Computed values

r²SCAN+rVV10 predicts that Sr and Si co-doped wurtzite GaN (25% and 25% of cation sites, respectively) (stress-free, Ga24Sr12Si12N48 SQS supercell, one configuration) has an average Bader charge per Ga atom of 1.62 e, an average Bader charge per Sr atom of 1.45 e, an average Bader charge per Si atom of 3.09 e and an average Bader charge per N atom of -1.95 e.

r²SCAN+rVV10 gives Ga-substituted Pbca Hf0.5Zr0.5O2 (antipolar orthorhombic), Ga/(all cations) = 12.5%, compensating O vacancy site fraction = 3.12% (Hf14Zr14Ga4O62 SQS supercell, one configuration, matched to the polar phase's (111) plane at 0% biaxial strain, own lowest-energy orientation) an average Bader charge per Ga atom of 2.01 e, an average Bader charge per Hf atom of 2.72 e, an average Bader charge per Zr atom of 2.69 e and an average Bader charge per O atom of -1.35 e.